r2SCAN on HSE06 geometries predicts that a substitutional selenium impurity complexed with a substitutional selenium impurity in c-silicon (charge +1, spin 1/2, about D3d symmetry, nucleus: Si with 4 Si at 2.35 to 2.37 Å, 2.35 Å from the atom with the most spin, mean of 12 alike) (remark: probably depends on the cell's size; sensitive to the k-mesh; the isotropic part lacks core polarization) has an isotropic ²⁹Si hyperfine coupling a of 3.94 MHz and an axial ²⁹Si hyperfine coupling b (A∥ = a + 2b) of -0.39 MHz.